Computed values

HSE06 on r2SCAN geometries run on 4H-SiC (P63mc) doped with zinc to 1.3×10²¹ cm⁻³ (2.78% of the carbon sites), neutral dopant in a periodic supercell, hexagonal site with 4 Si neighbors, undoped r2SCAN lattice parameters, 3m site symmetry, without SOC (remark: not checked against measurements; another form is close in energy, and other methods may prefer it) finished: theoretical minority-channel Zn p gap-level centroid, E − E_VBM = 1.51 eV, theoretical minority-spin Zn p in-gap band minimum relative to the VBM = 1.44 eV, theoretical top of the spin-minority Zn p states within the gap relative to the valence band maximum = 1.53 eV, occupancy of the minority-spin in-gap Zn p level = 100 %, on-site Zn contribution to the minority-channel Zn p state in the forbidden gap = 28 %